Computed values

At the RPBE//PBE0-D3(BJ) level, the gas-phase reaction Al(CH3CH(CH2)CH3)2F → AlH(CH3CH(CH2)CH3)F + CH3C(CH2)CH3 (remark: the same calculation in ωB97M-V missed its lab check) shows a heat of reaction, ΔH, at 298 K of 69.4 kJ/mol. According to PBE0-D3(BJ), the gas-phase reaction SiH3Cl + NH3 → SiH3(NH2) + HCl has a ΔrH(298 K) of 46.3 kJ/mol and a ΔS(298 K, 1 bar) for the reaction of 8 J/(mol K). At the ωB97M-V//ωB97X-D3(BJ) level, the gas-phase reaction HfI4 + Si(NH2)(OSiH3)3 → Hf(NH2)I3 + SiI(OSiH3)3 (second reactant: a molecular model of an amino group on oxide; surface modeled: silicon oxynitride) (remark: not checked against measurements; the pair has a much lower bound form, so the molecule may stay on the site instead) shows a reaction enthalpy ΔH_r (298 K) of 46.3 kJ/mol, a reaction Gibbs free energy (T = 100 °C, p = 1 bar) of 30.9 kJ/mol, a reaction Gibbs free energy (T = 200 °C, p = 1 bar) of 26.6 kJ/mol, a reaction Gibbs free energy (T = 300 °C, p = 1 bar) of 22.2 kJ/mol and a reaction Gibbs free energy (T = 400 °C, p = 1 bar) of 17.7 kJ/mol. At the CCSD(T)//ωB97X-D3(BJ) level, the gas-phase reaction SiCl(CH3)3 + Si(CH3)(OSiH3)3 → Si(CH3)4 + SiCl(OSiH3)3 (second reactant: a molecular model of a methyl; surface modeled: a low-k organosilicate) (remark: not checked against measurements) shows a reaction enthalpy ΔH_r (298 K) of 18.9 kJ/mol. According to PBE0-D3(BJ), the gas-phase reaction C2H6 → C2H5 + H (remark: not checked against measurements) has a heat of reaction, ΔH, at 298 K of 406.8 kJ/mol and a reaction entropy change, ΔS_r, at 298 K and 1 bar of 143 J/(mol K). At the PBE0-D3(BJ)//ωB97X-D3(BJ) level, the ligand-exchange pathway from GeCl4 + AlI3 to GeCl3I + AlClI2 in the gas phase (remark: not checked against measurements) shows a reaction enthalpy ΔH_r (298 K) of -16.8 kJ/mol. At the ωB97M-V//ωB97X-D3(BJ) level, the gas-phase oxidative addition RhH(CO)3 + HCl → RhH2Cl(CO)3 (remark: this method missed its lab check on transition metals' reaction enthalpies) shows a reaction enthalpy ΔH_r (298 K) of -36.7 kJ/mol, a reaction Gibbs free energy (T = 100 °C, p = 1 bar) of 18.1 kJ/mol, a reaction Gibbs free energy (T = 200 °C, p = 1 bar) of 33.3 kJ/mol, a reaction Gibbs free energy (T = 300 °C, p = 1 bar) of 48.5 kJ/mol and a reaction Gibbs free energy (T = 400 °C, p = 1 bar) of 63.8 kJ/mol. At the r2SCAN-D4//ωB97X-D3(BJ) level, the gas-phase protolysis RuCp2 + HCOOH → Ru(HCOO)Cp + CpH (remark: the same calculation in ωB97M-V missed its lab check on transition metals' reaction enthalpies) shows a reaction enthalpy ΔH_r (298 K) of 189.7 kJ/mol. At the r2SCAN-D4//PBE0-D3(BJ) level, the gas-phase reaction SiH2I2 + HF → SiHFI2 + H2 shows a ΔrH(298 K) of -125.1 kJ/mol. According to ωB97M-V//PBE0-D3(BJ), the gas-phase reaction GaMe2(NEtMe) → GaMe2(NHMe) + C2H4 (remark: not checked against measurements) has a ΔrH(298 K) of 77.5 kJ/mol, a Gibbs free energy of reaction at 298 K and 1 bar of 29 kJ/mol, a Gibbs free energy of reaction at 500 K and 1 bar of -5 kJ/mol and a Gibbs free energy of reaction at 700 K and 1 bar of -40 kJ/mol. According to PW6B95-D3(BJ)//ωB97X-D3(BJ), the ligand-exchange pathway from Ta(CH3)3Cl2 + Al(CH3)3 to Ta(CH3)4Cl + Al(CH3)2Cl in the gas phase (remark: not checked against measurements) has a reaction enthalpy ΔH_r (298 K) of 26.6 kJ/mol. According to PBE0-D3(BJ)//ωB97X-D3(BJ), the gas-phase abstraction Ir(acac)(cod) + H → Ir(CH3C(O)CHC(CH2)O)(cod) + H2 (acac: acetylacetonate, cod: 1,5-cyclooctadiene) (remark: the same calculation in ωB97M-V missed its lab check on transition metals' reaction enthalpies) has a reaction enthalpy ΔH_r (298 K) of -37.1 kJ/mol. According to ωB97M-V//PBE0-D3(BJ), the gas-phase reaction CH3CH2NHCH3 → CH3CH2NH + CH3 (remark: not checked against measurements) has a heat of reaction, ΔH, at 298 K of 339.3 kJ/mol. At the CCSD(T)//ωB97X-D3(BJ) level, the protonolysis reaction Ga(CH3)3(g) + HCOOH(g) → Ga(HCOO)(CH3)2(g) + CH4(g) shows a reaction enthalpy ΔH_r (298 K) of -158.4 kJ/mol. At the CCSD(T)//PBE0-D3(BJ) level, the gas-phase reaction TaEt5 + HF → TaEt4F + C2H6 shows a ΔrH(298 K) of -213.2 kJ/mol. At the RPBE//PBE0-D3(BJ) level, the gas-phase reaction cyclo[CH(SiH3)CHCHCHCH] → cyclo[C(SiH3)CHCHCHCH] + H (remark: not checked against measurements) shows a heat of reaction, ΔH, at 298 K of 322.3 kJ/mol. At the r2SCAN-D4//PBE0-D3(BJ) level, the gas-phase reaction FeCp2 + NH3 → FeCp(NH2) + CpH (remark: not checked against measurements) shows a ΔrH(298 K) of 209.2 kJ/mol. According to PBE0-D3(BJ), the gas-phase reaction LaH3 + NH3 → LaH2(NH2) + H2 (remark: not checked against measurements) has a ΔrH(298 K) of -103.0 kJ/mol and a ΔS(298 K, 1 bar) for the reaction of -9 J/(mol K). At the optB88-vdW//PBE0-D3(BJ) level, the gas-phase reaction Al(CH3O)Cl2 → Al(HCHO)Cl + HCl (remark: not checked against measurements) shows a heat of reaction, ΔH, at 298 K of 359.9 kJ/mol. According to PW6B95-D3(BJ)//ωB97X-D3(BJ), SnCl4 + SiH2Cl2 → Sn(SiHCl2)Cl3 + HCl (silylation, gas phase) (remark: not checked against measurements) has a reaction enthalpy ΔH_r (298 K) of 43.4 kJ/mol. At the PW6B95-D3(BJ)//ωB97X-D3(BJ) level, the gas-phase abstraction ZrCl4 + SiCl3 → ZrCl3 + SiCl4 (remark: the same calculation in ωB97M-V missed its lab check on transition metals' reaction enthalpies) shows a reaction enthalpy ΔH_r (298 K) of 25.9 kJ/mol. At the CCSD(T)//PBE0-D3(BJ) level, the gas-phase reaction SiCl3(NiPr2) → SiCl3(NHiPr) + propene (remark: not checked against measurements) shows a ΔrH(298 K) of 58.0 kJ/mol. At the optB88-vdW//PBE0-D3(BJ) level, the gas-phase reaction Al(N(CH3)2)2Cl → AlH(N(CH3)2)Cl + CH3NCH2 (remark: not checked against measurements) shows a heat of reaction, ΔH, at 298 K of 152.6 kJ/mol. According to RPBE//PBE0-D3(BJ), the gas-phase reaction H2O2 → H2 + O2 (remark: not checked against measurements) has a heat of reaction, ΔH, at 298 K of 90.4 kJ/mol. At the PBE0-D3(BJ) level, the gas-phase reaction Al(tBu)Cl2 → AlHCl2 + Me2C=CH2 (remark: not checked against measurements) shows a ΔrH(298 K) of 107.5 kJ/mol and a ΔS(298 K, 1 bar) for the reaction of 150 J/(mol K). According to PBE0-D3(BJ)//ωB97X-D3(BJ), the protonolysis reaction MoOCl3(g) + HI(g) → MoOCl2I(g) + HCl(g) (remark: the same calculation in ωB97M-V missed its lab check on transition metals' reaction enthalpies) has a reaction enthalpy ΔH_r (298 K) of -13.3 kJ/mol. At the ωB97M-V//PBE0-D3(BJ) level, the gas-phase reaction Ba(OtBu)2 → Ba(OH)(OtBu) + Me2C=CH2 (remark: not checked against measurements) shows a ΔrH(298 K) of 63.5 kJ/mol, a Gibbs free energy of reaction at 298 K and 1 bar of 12 kJ/mol, a Gibbs free energy of reaction at 500 K and 1 bar of -26 kJ/mol and a Gibbs free energy of reaction at 700 K and 1 bar of -64 kJ/mol. At the r2SCAN-D4//ωB97X-D3(BJ) level, the gas-phase reaction MoOCl4 + Si(OH)2(OSiH3)2 → Mo(OSi(OH)(OSiH3)2)(OH)Cl4 (second reactant: a molecular model of a geminal silanol; surface modeled: silica) (remark: not checked against measurements) shows a reaction enthalpy ΔH_r (298 K) of 15.2 kJ/mol. At the r2SCAN+rVV10//PBE0-D3(BJ) level, the gas-phase reaction Cu(hfac)(cod) → Cu(hfac) + cod (cod: 1,5-cyclooctadiene, hfac: hexafluoroacetylacetonate) (remark: not checked against measurements) shows a heat of reaction, ΔH, at 298 K of 223.0 kJ/mol. At the r2SCAN+rVV10//PBE0-D3(BJ) level, the gas-phase reaction Ru(CH2CHCH2)2(cod) → Ru(cod) + CH2CHCH2CH2CHCH2 (cod: 1,5-cyclooctadiene) (remark: not checked against measurements) shows a heat of reaction, ΔH, at 298 K of 302.9 kJ/mol. At the CCSD(T)//ωB97X-D3(BJ) level, the gas-phase reaction Al(CH3CH(CH3)O)(CH3)2 + Si(OCH3)(OSiH3)3 → Al(CH3CH(CH3)O)(CH3O)(CH3) + Si(CH3)(OSiH3)3 (second reactant: a molecular model of a methoxy group; surface modeled: silica) (remark: not checked against measurements) shows a reaction enthalpy ΔH_r (298 K) of -24.3 kJ/mol. According to CCSD(T)//ωB97X-D3(BJ), the gas-phase reaction Si(CH3)3(OCH3) + cyclo[NHSiH2NHSiH2] → Si(CH3)3(cyclo[NSiH2NHSiH2]) + CH3OH (second reactant: a molecular model of a silazane ring of two Si; surface modeled: silicon nitride) (remark: not checked against measurements; a structure keeps a stray imaginary mode) has a reaction enthalpy ΔH_r (298 K) of 21.1 kJ/mol.